Compound & Space group & Theory & Result \\
\hline
Cs2BaMnBr6 & P-3m1 & r2SCAN meta-GGA & formation enthalpy -2.0 eV atom⁻¹ \\
Ge3SSe2 & C2/c & DFT (PBEsol) & bulk elastic modulus 68 GPa \\